Computed values

Calculations on SnGeO2 in Pnma with DFT-LDA yield a calculated VBM–CBM gap of 1.88 eV.
Calculations on cubic TlCe$_3$ in Pm-3m (+1% biaxial strain in the (001) plane) with r²SCAN yield a net magnetic moment μ of 1.22 μ_B/atom.
Calculations on In4GaAlN6 in Cm, #8 (uniaxial strain ∥ [100]: -1.2%) with r²SCAN yield a calculated minimum direct band gap of 0.974 eV.
Calculations on NbMoN in P3m1 with GGA-PBEsol yield a bulk modulus K of 259 GPa.
With PET-OMat-S (machine-learned potential), we obtain for tetragonal Al$_3$Co in P4/mmm a lowest zone-center optical phonon frequency (negative if imaginary) of 70.30 cm^-1.
Calculations on trigonal silicon dicarbide in P-3m1 (+1% biaxial strain in the (0001) plane) with PBEsol0 yield a calculated minimum direct band gap of 3.861 eV.
Calculations on h-Al$_2$Ti (+1.2% uniaxial strain along [100]) with WC yield a density of states within about 0.2 eV of the Fermi energy of 0.461 states/eV per atom.
Calculations on WMo2N3 in C2/m (+2.4% uniaxial strain along [001]) with SevenNet-0 (machine-learned potential) yield an E(ε) − E(0) of 12.86 meV atom⁻¹ and a uniaxial stress σ (positive in tension) of 16.80 GPa.
With r²SCAN+rVV10, we obtain for orthorhombic TaBiCa$_2$O$_6$ in Pmm2 a calculated VBM–CBM gap of 1.70 eV.
Calculations on LaTe2 in Pa-3 with DFT-LDA (remark: doubtful: it includes the strain energy of another functional's geometry) yield a formation energy of -0.99 eV/atom.
Calculations on monoclinic SnGa$_3$ in Cm with MACE-MPA-0 (machine-learned potential) yield a Hill-averaged shear modulus G$_H$ of 12.22 GPa and a Young's modulus (Voigt–Reuss–Hill average) of 33.45 GPa.
With GGA-PBE, we obtain for monoclinic GeSiO$_4$ in C2 (at 12 GPa) (remark: doubtful) a m$_h$* (harmonic average over directions) of 3.073 m0.
Calculations on hexagonal InScO$_3$ in P6$_3$/mmc (at 6 GPa) with PET-OMat-S (machine-learned potential) yield a volume per atom of 12.8 Å³ per atom.
With GGA-PBE, we obtain for monoclinic TaW$_2$Nb in P2/m (-2.4% biaxial strain in the (001) plane, other dimensions held) (remark: doubtful) an E(ε) − E(0) of 35.19 meV atom⁻¹.
With GGA-PBEsol, we obtain for tetragonal Ba$_2$NaTlI$_6$ in P4/mmm (on the lattice of TlNaPb2I6) a mean NN distance of 3.342 Å and an average Ba-site bond length (6 nearest neighbors) of 3.147 Å.
Calculations on trigonal CoRu$_2$Mn in P3m1 with GGA-PBEsol yield a net magnetic moment μ of 0.12 μ_B/atom.
With GGA-PBE, we obtain for a 2D sheet of WTaS$_4$ a lowest zone-center optical phonon frequency (negative if imaginary) of 112.9 cm^-1.
With GGA-PBEsol, we obtain for orthorhombic Ti$_3$ZrO$_8$ in C222 (-2.4% biaxial strain in the (100) plane) a calculated minimum direct band gap of 2.140 eV.
Calculations on orthorhombic Zr$_2$LaRbO$_6$ in Amm2 (+1.6% biaxial strain in the (001) plane) with GGA-PBE yield a volume per atom of 15.0 Å³ per atom.
With RPBE, we obtain for a 2D sheet of Ga$_2$In$_2$SSe$_3$ an average electron effective mass of 0.23 m0.
Calculations on AlB2N3 in C2/m (at 0.5 GPa) with DFT-LDA yield a calculated VBM–CBM gap of 2.48 eV.
With HSE, we obtain for cubic perovskite calcium titanate a calculated minimum direct band gap of 3.767 eV. Experiment gives CaTiO3 (orthorhombic perovskite, Pnma) a smallest direct gap of 3.5 eV (Gamma-Gamma, approximate).
Calculations on SrPbRu2O6 in I-42m (-2% biaxial strain in the (110) plane) with GGA-PBEsol yield an out-of-plane strain normal to (110) of 2.229 %.
Calculations on tetragonal CuCa$_2$SbO$_4$ in P4/mmm with GGA-PBE yield a cell length a of 4.166 Å, a unit-cell edge length c of 6.438 Å, a D$_{calc}$ of 4.896 g cm⁻³ and a mean NN distance of 2.197 Å.
Calculations on MgZn4CdS6 in C2 with PBE0@PBE yield a calculated VBM–CBM gap of 3.96 eV.
Calculations on rhombohedral BTO in R3m (+0.8% biaxial strain in the (10-10) plane) with HSE yield a calculated VBM–CBM gap of 4.05 eV. In experiments on unstrained BaTiO3 (perovskite, P4mm), the band gap is 3.3 eV (approximate).
Calculations on Na3As-type sodium antimonide (-0.8% biaxial strain in the (0001) plane) with RPBE yield an E(ε) − E(0) of 1.068 meV atom⁻¹ and a half-trace of the in-plane stress tensor (compression negative) of -0.424 GPa.
With GGA-PBEsol, we obtain for rhombohedral Al$_3$GaZn$_2$O$_8$ in R-3m an average electron effective mass of 0.31 m0.
With GGA-PBEsol, we obtain for tetragonal In$_6$P$_3$As$_2$Sb in P-4m2 (at 6 GPa) a cell length a of 4.160 Å, a unit-cell edge length c of 17.59 Å, a D$_{calc}$ of 5.748 g cm⁻³, a mean NN distance of 2.521 Å, a minimum distance from P to its nearest neighbors of 2.496 Å and a longest P–neighbour distance in the first coordination sphere of 2.497 Å.
With r²SCAN, we obtain for triclinic HfGeSi$_2$O$_8$ in P1 a volume per atom of 9.9 Å³ per atom.
With GGA-PBEsol, we obtain for tetragonal yttrium tantalate in P-4m2 (on the lattice of InTaO4) a calculated VBM–CBM gap of 2.37 eV. In experiments on unstrained YTaO4 (phase not stated), the optical gap is 5.2 eV (luminescence excitation spectrum).
Calculations on cubic NiHfSi in F-43m (+1.5% biaxial strain in the (001) plane) with GW (G0W0 from PBE) yield a calculated minimum direct band gap of 1.797 eV.